Crystal; Symmetry; Method; Result
CuHg2AlS4; I-4; DFT (r2SCAN); "298 K rms displacement ⟨u_c²⟩^(1/2) of sulfur atoms 0.109 Å; u_rms of S perpendicular to c at 298 K 0.107 Å"
Ba₃CaSe₄; No. 65; r2SCAN+rVV10; "√⟨u_a²⟩ of Se at 298 K 0.105 Å; Se rms displacement from equilibrium along b, ⟨u_b²⟩^(1/2), at 298 K 0.108 Å; 298 K rms displacement ⟨u_c²⟩^(1/2) of selenium atoms 0.105 Å"
CsLuCdTe₃; No. 63; r2SCAN+rVV10; "√⟨u_a²⟩ of Cs at 298 K 0.150 Å; Cs rms displacement from equilibrium along b, ⟨u_b²⟩^(1/2), at 298 K 0.144 Å; 298 K rms displacement ⟨u_c²⟩^(1/2) of cesium atoms 0.180 Å; √⟨u_a²⟩ of Lu at 298 K 0.104 Å; Lu rms displacement from equilibrium along b, ⟨u_b²⟩^(1/2), at 298 K 0.132 Å; 298 K rms displacement ⟨u_c²⟩^(1/2) of lutetium atoms 0.107 Å"
Ba₂HI₂F; No. 115; r2SCAN+rVV10; "298 K rms displacement ⟨u_c²⟩^(1/2) of fluorine atoms 0.125 Å; u_rms of F perpendicular to c at 298 K 0.122 Å"
MgCd4S5; R3m; r2SCAN+rVV10; "298 K rms displacement ⟨u_c²⟩^(1/2) of magnesium atoms 0.124 Å; u_rms of Mg perpendicular to c at 298 K 0.120 Å; 298 K rms displacement ⟨u_c²⟩^(1/2) of cadmium atoms 0.139 Å; u_rms of Cd perpendicular to c at 298 K 0.138 Å; 298 K rms displacement ⟨u_c²⟩^(1/2) of sulfur atoms 0.123 Å; u_rms of S perpendicular to c at 298 K 0.122 Å"
GeSi; No. 12; DFT (r2SCAN); "√⟨u_a²⟩ of Ge at 298 K 0.083 Å; Ge rms displacement from equilibrium along b, ⟨u_b²⟩^(1/2), at 298 K 0.083 Å; 298 K rms displacement ⟨u_c²⟩^(1/2) of germanium atoms 0.081 Å; √⟨u_a²⟩ of Si at 298 K 0.084 Å; Si rms displacement from equilibrium along b, ⟨u_b²⟩^(1/2), at 298 K 0.084 Å; 298 K rms displacement ⟨u_c²⟩^(1/2) of silicon atoms 0.079 Å"
La₃AgSnS₇; No. 173; DFT (r2SCAN); "298 K rms displacement ⟨u_c²⟩^(1/2) of sulfur atoms 0.100 Å; u_rms of S perpendicular to c at 298 K 0.096 Å"
LaBiSnO₆; No. 163; DFT (r2SCAN); "298 K rms displacement ⟨u_c²⟩^(1/2) of oxygen atoms 0.095 Å; u_rms of O perpendicular to c at 298 K 0.090 Å"
MoFe2B4; Immm; DFT (r2SCAN); "√⟨u_a²⟩ of Mo at 298 K 0.044 Å; Mo rms displacement from equilibrium along b, ⟨u_b²⟩^(1/2), at 298 K 0.048 Å; 298 K rms displacement ⟨u_c²⟩^(1/2) of molybdenum atoms 0.048 Å; √⟨u_a²⟩ of Fe at 298 K 0.063 Å; Fe rms displacement from equilibrium along b, ⟨u_b²⟩^(1/2), at 298 K 0.057 Å; 298 K rms displacement ⟨u_c²⟩^(1/2) of iron atoms 0.051 Å"
AgTeO₄; No. 14; DFT (r2SCAN); "√⟨u_a²⟩ of O at 298 K 0.084 Å; O rms displacement from equilibrium along b, ⟨u_b²⟩^(1/2), at 298 K 0.083 Å; 298 K rms displacement ⟨u_c²⟩^(1/2) of oxygen atoms 0.078 Å"
C₄H₈CuF₂N₂O₂; No. 14; r2SCAN+rVV10; "√⟨u_a²⟩ of N at 298 K 0.130 Å; N rms displacement from equilibrium along b, ⟨u_b²⟩^(1/2), at 298 K 0.193 Å; 298 K rms displacement ⟨u_c²⟩^(1/2) of nitrogen atoms 0.155 Å; √⟨u_a²⟩ of H at 298 K 0.196 Å; H rms displacement from equilibrium along b, ⟨u_b²⟩^(1/2), at 298 K 0.240 Å; 298 K rms displacement ⟨u_c²⟩^(1/2) of hydrogen atoms 0.191 Å"
NaSr₃TaO₆; No. 167; DFT (r2SCAN); "298 K rms displacement ⟨u_c²⟩^(1/2) of sodium atoms 0.076 Å; u_rms of Na perpendicular to c at 298 K 0.111 Å; 298 K rms displacement ⟨u_c²⟩^(1/2) of strontium atoms 0.078 Å; u_rms of Sr perpendicular to c at 298 K 0.079 Å; 298 K rms displacement ⟨u_c²⟩^(1/2) of tantalum atoms 0.060 Å; u_rms of Ta perpendicular to c at 298 K 0.060 Å"
LaCoTeO₆; No. 149; r2SCAN+U; "298 K rms displacement ⟨u_c²⟩^(1/2) of oxygen atoms 0.086 Å; u_rms of O perpendicular to c at 298 K 0.081 Å"
double perovskite Tb₂NiMnO₆; -; r2SCAN+U; "√⟨u_a²⟩ of Mn at 298 K 0.054 Å; Mn rms displacement from equilibrium along b, ⟨u_b²⟩^(1/2), at 298 K 0.053 Å; 298 K rms displacement ⟨u_c²⟩^(1/2) of manganese atoms 0.053 Å; √⟨u_a²⟩ of O at 298 K 0.072 Å; O rms displacement from equilibrium along b, ⟨u_b²⟩^(1/2), at 298 K 0.071 Å; 298 K rms displacement ⟨u_c²⟩^(1/2) of oxygen atoms 0.073 Å"
NaBa₃SbO₆; No. 167; DFT (r2SCAN); "298 K rms displacement ⟨u_c²⟩^(1/2) of sodium atoms 0.085 Å; u_rms of Na perpendicular to c at 298 K 0.113 Å; 298 K rms displacement ⟨u_c²⟩^(1/2) of barium atoms 0.083 Å; u_rms of Ba perpendicular to c at 298 K 0.082 Å; 298 K rms displacement ⟨u_c²⟩^(1/2) of antimony atoms 0.062 Å; u_rms of Sb perpendicular to c at 298 K 0.062 Å"
BaCa3Te4; P63/mmc; r2SCAN+rVV10; "298 K rms displacement ⟨u_c²⟩^(1/2) of barium atoms 0.111 Å; u_rms of Ba perpendicular to c at 298 K 0.104 Å; 298 K rms displacement ⟨u_c²⟩^(1/2) of calcium atoms 0.110 Å; u_rms of Ca perpendicular to c at 298 K 0.110 Å; 298 K rms displacement ⟨u_c²⟩^(1/2) of tellurium atoms 0.101 Å; u_rms of Te perpendicular to c at 298 K 0.104 Å"
K2ZnF4; I4/mmm; DFT (r2SCAN); "298 K rms displacement ⟨u_c²⟩^(1/2) of potassium atoms 0.108 Å; u_rms of K perpendicular to c at 298 K 0.132 Å; 298 K rms displacement ⟨u_c²⟩^(1/2) of zinc atoms 0.096 Å; u_rms of Zn perpendicular to c at 298 K 0.083 Å; 298 K rms displacement ⟨u_c²⟩^(1/2) of fluorine atoms 0.124 Å; u_rms of F perpendicular to c at 298 K 0.133 Å"
TiRu₃O₈; No. 71; DFT (r2SCAN); "√⟨u_a²⟩ of Ti at 298 K 0.081 Å; Ti rms displacement from equilibrium along b, ⟨u_b²⟩^(1/2), at 298 K 0.080 Å; 298 K rms displacement ⟨u_c²⟩^(1/2) of titanium atoms 0.064 Å; √⟨u_a²⟩ of Ru at 298 K 0.049 Å; Ru rms displacement from equilibrium along b, ⟨u_b²⟩^(1/2), at 298 K 0.049 Å; 298 K rms displacement ⟨u_c²⟩^(1/2) of ruthenium atoms 0.055 Å"
ThTe2I2; C2/m; r2SCAN+rVV10; "√⟨u_a²⟩ of I at 298 K 0.142 Å; I rms displacement from equilibrium along b, ⟨u_b²⟩^(1/2), at 298 K 0.155 Å; 298 K rms displacement ⟨u_c²⟩^(1/2) of iodine atoms 0.132 Å"
KSmHP₃O₁₀; No. 2; DFT (r2SCAN); "√⟨u_a²⟩ of H at 298 K 0.171 Å; H rms displacement from equilibrium along b, ⟨u_b²⟩^(1/2), at 298 K 0.182 Å; 298 K rms displacement ⟨u_c²⟩^(1/2) of hydrogen atoms 0.121 Å; √⟨u_a²⟩ of P at 298 K 0.081 Å; P rms displacement from equilibrium along b, ⟨u_b²⟩^(1/2), at 298 K 0.086 Å; 298 K rms displacement ⟨u_c²⟩^(1/2) of phosphorus atoms 0.082 Å"
Ba₆TeS₅; No. 12; r2SCAN+rVV10; "√⟨u_a²⟩ of Ba at 298 K 0.105 Å; Ba rms displacement from equilibrium along b, ⟨u_b²⟩^(1/2), at 298 K 0.105 Å; 298 K rms displacement ⟨u_c²⟩^(1/2) of barium atoms 0.105 Å; √⟨u_a²⟩ of Te at 298 K 0.103 Å; Te rms displacement from equilibrium along b, ⟨u_b²⟩^(1/2), at 298 K 0.103 Å; 298 K rms displacement ⟨u_c²⟩^(1/2) of tellurium atoms 0.104 Å"
La2CoHfO6; P21/c; r2SCAN+U; "√⟨u_a²⟩ of Hf at 298 K 0.061 Å; Hf rms displacement from equilibrium along b, ⟨u_b²⟩^(1/2), at 298 K 0.062 Å; 298 K rms displacement ⟨u_c²⟩^(1/2) of hafnium atoms 0.061 Å; √⟨u_a²⟩ of O at 298 K 0.084 Å; O rms displacement from equilibrium along b, ⟨u_b²⟩^(1/2), at 298 K 0.087 Å; 298 K rms displacement ⟨u_c²⟩^(1/2) of oxygen atoms 0.086 Å"
nickelous sulfate; No. 63; r2SCAN+U; "√⟨u_a²⟩ of Ni at 298 K 0.075 Å; Ni rms displacement from equilibrium along b, ⟨u_b²⟩^(1/2), at 298 K 0.071 Å; 298 K rms displacement ⟨u_c²⟩^(1/2) of nickel atoms 0.070 Å; √⟨u_a²⟩ of S at 298 K 0.057 Å; S rms displacement from equilibrium along b, ⟨u_b²⟩^(1/2), at 298 K 0.062 Å; 298 K rms displacement ⟨u_c²⟩^(1/2) of sulfur atoms 0.069 Å"
FeP2O7; P21/m; r2SCAN+U; "√⟨u_a²⟩ of O at 298 K 0.126 Å; O rms displacement from equilibrium along b, ⟨u_b²⟩^(1/2), at 298 K 0.139 Å; 298 K rms displacement ⟨u_c²⟩^(1/2) of oxygen atoms 0.121 Å"
Ba2Se3; Cmc21; r2SCAN+rVV10; "√⟨u_a²⟩ of Ba at 298 K 0.119 Å; Ba rms displacement from equilibrium along b, ⟨u_b²⟩^(1/2), at 298 K 0.163 Å; 298 K rms displacement ⟨u_c²⟩^(1/2) of barium atoms 0.125 Å; √⟨u_a²⟩ of Se at 298 K 0.119 Å; Se rms displacement from equilibrium along b, ⟨u_b²⟩^(1/2), at 298 K 0.181 Å; 298 K rms displacement ⟨u_c²⟩^(1/2) of selenium atoms 0.129 Å"
Ni₂FeNbO₆; No. 146; r2SCAN+U; "298 K rms displacement ⟨u_c²⟩^(1/2) of oxygen atoms 0.076 Å; u_rms of O perpendicular to c at 298 K 0.071 Å"
chromic arsenate; No. 62; r2SCAN+U; "√⟨u_a²⟩ of Cr at 298 K 0.060 Å; Cr rms displacement from equilibrium along b, ⟨u_b²⟩^(1/2), at 298 K 0.057 Å; 298 K rms displacement ⟨u_c²⟩^(1/2) of chromium atoms 0.065 Å; √⟨u_a²⟩ of As at 298 K 0.057 Å; As rms displacement from equilibrium along b, ⟨u_b²⟩^(1/2), at 298 K 0.063 Å; 298 K rms displacement ⟨u_c²⟩^(1/2) of arsenic atoms 0.059 Å"
SrMg₂V₂O₈; No. 110; DFT (r2SCAN); "298 K rms displacement ⟨u_c²⟩^(1/2) of strontium atoms 0.111 Å; u_rms of Sr perpendicular to c at 298 K 0.104 Å; 298 K rms displacement ⟨u_c²⟩^(1/2) of magnesium atoms 0.072 Å; u_rms of Mg perpendicular to c at 298 K 0.080 Å; 298 K rms displacement ⟨u_c²⟩^(1/2) of vanadium atoms 0.070 Å; u_rms of V perpendicular to c at 298 K 0.067 Å"
KNaZnP₂O₇; No. 14; DFT (r2SCAN); "√⟨u_a²⟩ of Zn at 298 K 0.097 Å; Zn rms displacement from equilibrium along b, ⟨u_b²⟩^(1/2), at 298 K 0.102 Å; 298 K rms displacement ⟨u_c²⟩^(1/2) of zinc atoms 0.111 Å; √⟨u_a²⟩ of P at 298 K 0.089 Å; P rms displacement from equilibrium along b, ⟨u_b²⟩^(1/2), at 298 K 0.102 Å; 298 K rms displacement ⟨u_c²⟩^(1/2) of phosphorus atoms 0.108 Å"
Ca2BN2H; Pnma; DFT (r2SCAN); "√⟨u_a²⟩ of Ca at 298 K 0.090 Å; Ca rms displacement from equilibrium along b, ⟨u_b²⟩^(1/2), at 298 K 0.090 Å; 298 K rms displacement ⟨u_c²⟩^(1/2) of calcium atoms 0.099 Å; √⟨u_a²⟩ of B at 298 K 0.089 Å; B rms displacement from equilibrium along b, ⟨u_b²⟩^(1/2), at 298 K 0.087 Å; 298 K rms displacement ⟨u_c²⟩^(1/2) of boron atoms 0.088 Å"
CaRe3(OH)3S4·3H2O; P-3; r2SCAN+rVV10; "298 K rms displacement ⟨u_c²⟩^(1/2) of calcium atoms 0.107 Å; u_rms of Ca perpendicular to c at 298 K 0.103 Å; 298 K rms displacement ⟨u_c²⟩^(1/2) of rhenium atoms 0.080 Å; u_rms of Re perpendicular to c at 298 K 0.083 Å; 298 K rms displacement ⟨u_c²⟩^(1/2) of oxygen atoms 0.135 Å; u_rms of O perpendicular to c at 298 K 0.138 Å"
KHo(CO3)2; C2/c; DFT (r2SCAN); "√⟨u_a²⟩ of C at 298 K 0.094 Å; C rms displacement from equilibrium along b, ⟨u_b²⟩^(1/2), at 298 K 0.093 Å; 298 K rms displacement ⟨u_c²⟩^(1/2) of carbon atoms 0.103 Å; √⟨u_a²⟩ of O at 298 K 0.127 Å; O rms displacement from equilibrium along b, ⟨u_b²⟩^(1/2), at 298 K 0.121 Å; 298 K rms displacement ⟨u_c²⟩^(1/2) of oxygen atoms 0.138 Å"